Computed values

## LaNb2N3 [Immm]
r2SCAN results
average interband ε₂ between 800 and 2500 nm: 23

## tetragonal IrPt2Rh [P4/nmm, no. 129]
r2SCAN results
average interband ε₂ between 800 and 2500 nm: 91

## Ti2MnRh [P4/mmm]
r2SCAN results
average interband ε₂ between 800 and 2500 nm: 43

## WMoCo [Fddd]
r2SCAN results
average interband ε₂ between 800 and 2500 nm: 56